Crystal & Space group & Method & Narrowing of HSE06's band gap by spin-orbit coupling [eV] \\
\hline
rhombohedral BiScTe3 & R3m & HSE06 with spin-orbit coupling & 1.29 \\
monoclinic Pb6Se5 & C2/m & HSE06 with spin-orbit coupling & 0.00 \\